Calculated properties

With r2SCAN, we obtain for the Hf-Co-In compound Hf$_3$Co$_8$In in No. 156 a maximum local moment m$_{max}$ of 1.72 Bohr magnetons, a μ$_{0M}$ of 0.75 T, a magnitude of the spin polarisation of the Fermi-level density of states of 59 % and an E(lowest non-FM order) − E(FM) of 7 meV per magnetic atom.

With r2SCAN+rVV10, we obtain for the point defect v$_{\mathrm{Hg}}^{×}$ in Hg$_3$TeS$_2$ in No. 9 a change in total supercell magnetisation on introducing a vacancy of 0.00 Bohr magnetons.

Calculations on the (013) facet of Tb$_6$HgSe$_4$ (terbium mercury selenide) in No. 63 with r2SCAN+rVV10 yield a surface energy γ of 1.1 J/m^2.

Calculations on ordered inverse spinel Zn$_2$SnO$_4$ in No. 91 with r2SCAN for the defects, against the other code's G0W0 band edges yield a Fermi-level limit for hole doping measured upward from the one-shot GW valence band top of 2.10 eV and an n-type Fermi-level limit below the G₀W₀ conduction band edge of -0.71 eV.

Calculations on LiGeBO$_4$ in No. 82 with r2SCAN yield a net spin moment of 0.0 μ_B/atom.

With r2SCAN, we obtain for the point defect v$_{\mathrm{Cu}}^{×}$ in CuPtPS$_2$ in No. 36 (Cu-rich chemical potentials) a defect formation enthalpy ΔH$_f$ of 0.5 eV.

Calculations on the (101) facet of Sr$_8$Pd$_{23}$PtO$_{32}$ (strontium palladium platinum oxide) in No. 119 with r2SCAN yield a surface energy γ of 1.6 J/m^2.

With derived from HSE06, and from the study of doping limits (r2SCAN+rVV10, against HSE06's band edges), we obtain for BaIn2Sb4 in Pnma an energy difference between the n-type and p-type doping limits of 1.01 eV.

With r2SCAN, we obtain for Ba$_6$VO$_8$ (barium vanadium oxide) in No. 225 a bulk elastic modulus of 82 GPa.

With r2SCAN+rVV10, we obtain for CdGaSbTe(10$\bar{1}$4) surface in No. 160 a surface energy γ of 0.6 J/m^2.

With LDA, we obtain for Y$_4$Si$_3$ (yttrium silicide) in No. 220 a modulus of rigidity (G) of 49 GPa and a tensile modulus of 122 GPa.

Calculations on a dilute Ag impurity in Ir$_2$Si (iridium silicide) in No. 62 with r2SCAN yield an Ag solution enthalpy of 1.25 eV, a silver solution energy E$_{sol}$ at saturation of 1.25 eV and a ΔV per Ag atom of 3.3 Å³.

With r2SCAN, we obtain for SmTaO4 in P2/c a ΔH$_f$ of -3.5 eV atom⁻¹.

Calculations on NdSc3Hf4O14 in R-3m with r2SCAN yield a ρ$_{calc}$ of 7.38 g/cm3 and a decomposition energy ΔE$_d$ (compound minus competing phases) of 182 meV/atom.

Calculations on the (013) facet of příbramite (CuSbSe$_2$) in No. 62 with r2SCAN+rVV10 yield a surface energy γ of 0.4 J/m^2.

With the study of a defect (r2SCAN, against HSE06's band edges, with one trapped carrier's self-interaction removed), we obtain for the point defect Mg$_{\mathrm{i}}$ in Y$_3$AlO$_6$ (yttrium aluminum oxide) in No. 36 a defect formation energy at mid-gap under the most favorable growth conditions of 1.38 eV and an energy to form the interstitial from its elemental reservoir at a mid-gap Fermi level of 0.98 eV.